Formula; Symmetry; Case; Method; Remark; Result
NaBi; -; (110) film, about 12 Å thick ({100} on the underlying cubic axes), with Cd for the outermost Na; LDA; -; work function φ 4.6 eV
trigonal RbKGeF6; P3m1, no. 156; -; PET-MAD-S 1.6 (machine-learned potential); -; "C44 13.20 GPa; VRH Poisson's ratio 0.275; longitudinal wave velocity of the polycrystalline aggregate 3.756 km s⁻¹; polycrystalline transverse sound velocity 2.094 km s⁻¹; Debye characteristic temperature from elastic data 282.6 K"
rhombohedral GeSb2S2Te2; R3m, no. 160; 2D sheet, 1 monolayer; r²SCAN+rVV10; doubtful; ionisation energy 6.3 eV
MgCuP; Pnma; neutral Cu vacancy, 24-atom cell; r2SCAN; -; "mean outward relaxation of the nearest neighbours around the defect -0.040 angstrom; maximum host-atom displacement Δr_max 0.142 angstrom"
rhombohedral MgZnO2; R-3m, no. 166; neutral oxygen vacancy (next to 6 Mg), 32-atom supercell, elemental reference states; LDA; doubtful: it includes the strain energy of another functional's geometry; formation energy 7.5 eV
Tl2ZnI4; P21; -; SCAN; doubtful: it includes the strain energy of another functional's geometry; ΔH_f -0.8 eV per atom
monoclinic SnGe3AsS2Cl; Pm, no. 6; -; LDA; doubtful: the cell and its end members may not have kept one structure; enthalpy of mixing ΔH_mix from the Pm end members Sn4AsS2Cl and Ge4AsS2Cl 34.13 meV atom⁻¹
monoclinic Mg2AlInP2O10; P21, no. 4; -; PBEsol; -; "crystallographic density D_x 3.222 g/cc; average distance from each atom to its closest neighbor 1.667 angstrom; length of lattice vector a 5.604 angstrom; lattice parameter b 10.65 angstrom; unit cell dimension c 7.201 angstrom; ∠(a, c) of the conventional cell 98.52 °"
monoclinic Ge3Si6C; Cm, no. 8; (010) surface plane, t_film = 5.6 Å; PET-OMat-S (machine-learned potential); -; surface energy σ 1.2 J/m²
trigonal ScAgP2S6; P-31c, no. 163; lanthanum replacing scandium, 1 out of 4; r²SCAN+D3(BJ); -; "length of lattice vector a 6.219 angstrom; unit cell dimension c 12.88 angstrom; mean distance between the dopant and its 6 nearest neighbours 2.906 angstrom; lattice volume change on a per-atom basis 2.587 %"
tetragonal CeHfO4; P4/mmm, no. 123; -; HSEsol; -; calculated energy gap 3.6 eV
rhombohedral Fe2S3; R-3c, no. 167; (0001) surface plane, t_film = 9.3 Å; PBE; doubtful; work function φ 4.9 eV
CdMn3Se4; P3m1; Bi substituting for Se (site 4 of 4), under +2.4% of biaxial strain in the (0001) plane, 25% Bi; SCAN; -; "net μ_spin per cell 14 Bohr magnetons; maximum atom-resolved spin moment 4.488 Bohr magnetons"
ZrB2; -; (11-20) slab, around 8 angstroms thick, outermost zirconium swapped out for scandium; rev-vdW-DF2; -; work function φ 4.0 eV
tetragonal Rb2ClI; P4/mmm, no. 123; (110) surface plane, t_film = 8.8 Å; revPBE+D3(BJ); -; ionisation energy 4.7 eV
hexagonal delafossite ScCuO2; -; (11-20) surface plane, t_film = 8.0 Å; PBE; -; ionisation energy 4.1 eV
Cd2SSe; P3m1; -; HSE06@PBE; -; calculated energy gap 1.5 eV
rhombohedral OsSi; R3, no. 146; iridium replacing osmium (site 2 of 2), doped with 25% iridium and biaxially strained by +1% in the (111) plane; PBEsol; -; "length of lattice vector a 6.774 angstrom; unit cell dimension c 8.237 angstrom; mean distance between the dopant and its 4 nearest neighbours 2.424 angstrom; lattice volume change on a per-atom basis 0.618 %"
monoclinic Bi4S4BrCl3; Pm, no. 6; -; HSE06; -; calculated energy gap 2.5 eV
MoGeSi; I4mm; Cu substituting for Ge, 20% Cu; PBE; -; mean density of states in a window of roughly ±0.4 eV centred on E_F 0.432 states/eV per atom
MnB2; P6/mmm; (11-20) surface, 7.5 Å film; PBE; not the ground state; surface energy σ 2.2 J/m²
MgCu2O3; Pmmn; (010) surface, 14.3 Å film; PBE; -; surface energy σ 1.2 J/m²
trigonal Nb3VSe8; P3m1, no. 156; neutral niobium vacancy (site 3 of 3), 36-atom supercell, elemental reference states; PBE+D3(BJ); -; formation energy 4.6 eV
HfVGe; I4/mmm; (001) surface, 7.2 Å film; PBE; -; "average distance from each atom to its closest neighbor 2.647 angstrom; vertical distance between the film's topmost and bottommost nuclei 4.509 angstrom; minimum distance between any two atoms 2.633 angstrom"